Simulation summary

With r2SCAN, intrinsic part, bands filled at 300 K, we obtain for Hf<sub>5</sub>Sb<sub>3</sub>N [P6<sub>3</sub>/mcm] a spin Hall conductivity in r2SCAN of -764 ħ/e S/cm.